Compound; Symmetry; Case; Method; Remark; Result
bixbyite indium(III) oxide; -; substitutional Cu on the In site, charge 0, spin 1, on the In site with 6 O at a mean 2.18 Å, about S6 symmetry, nucleus: Cu with 6 O at 2.05 to 2.06 Å, part of the defect and with the most spin; DD-PBE0 on HSE06 geometries; not checked against measurements; ⁶³Cu NQCC (eQV_zz/h) 4.77 MHz
alpha-quartz silica; -; complex of substitutional C on the Si site and Cu at an interstitial site, charge +2, spin 1/2, about C1 symmetry, nucleus: Cu with 3 O at 1.80 to 2.14 Å and 1 Si at 2.61 Å, part of the defect and with the most spin; DD-PBE0 on HSE06 geometries; not checked against measurements; ⁶³Cu NQCC (eQV_zz/h) 65.9 MHz
diamond cubic silicon; -; substitutional Cu, charge +1, spin 1, about C3v symmetry, nucleus: Cu with 4 Si at 2.35 to 2.42 Å, part of the defect and with the most spin; DD-PBE0 on HSE06 geometries; "not checked against measurements; the ground state is unsure; rough, as it's sensitive to the k-mesh"; ⁶³Cu NQCC (eQV_zz/h) -29.2 MHz
wurtzite zinc oxide; P6₃mc, No. 186; complex of substitutional Cu on the Zn site and substitutional N on the O site, charge 0, spin 1, about C1 symmetry, nucleus: Cu with 1 N at 1.82 Å and 3 O at 1.98 to 2.02 Å, part of the defect and with the most spin; HSE06; not checked against measurements; "⁶³Cu NQCC (eQV_zz/h) -117 MHz; asymmetry parameter of the electric-field-gradient (EFG) tensor 0.07"
corundum (aluminum oxide); -; substitutional Cu on the Al site, charge +1, spin 1/2, about C1 symmetry, nucleus: Cu with 6 O at 1.86 to 1.99 Å, part of the defect and with the most spin; PBEsol on HSE06 geometries; not checked against measurements; ⁶³Cu NQCC (eQV_zz/h) -52.9 MHz
monoclinic gallium(III) oxide; -; substitutional Cu on the Ga site, charge -1, spin 1/2, on the Ga site with 6 O at a mean 2.00 Å, about C1 symmetry, nucleus: Cu with 6 O at 1.95 to 2.25 Å, part of the defect and with the most spin; PBEsol on HSE06 geometries; not checked against measurements; ⁶³Cu NQCC (eQV_zz/h) -106 MHz
alpha-gallium nitride; -; substitutional Cu on the Ga site, charge -1, spin 1/2, about Cs symmetry, nucleus: Cu with 4 N at 1.96 to 2.05 Å, part of the defect and with the most spin; DD-PBE0 on HSE06 geometries; not checked against measurements; ⁶³Cu NQCC (eQV_zz/h) -139 MHz
HfZrO₄ (HZO); Pc, No. 7; substitutional Cu on the Hf site, polar orthorhombic phase, Hf and Zr in alternate (001) planes, charge -2, spin 1/2, about C1 symmetry, nucleus: Cu with 5 O at 1.99 to 2.21 Å, part of the defect and with the most spin; r2SCAN on HSE06 geometries; not checked against measurements; ⁶³Cu NQCC (eQV_zz/h) 107 MHz